First-principles data

According to DFT-r2SCAN, EuAg2Al3 (P6/mmm, hexagonal) has an ε′(633 nm) of -6.1 and an imaginary part of the dielectric function at 633 nm of 28.